Calculated properties

Task: estimate the r2SCAN meta-GGA result for the (010) surface of FeB-type TiSi (Pnma) (10.9 Å film).
Answer: E_surf 2.02 J m⁻²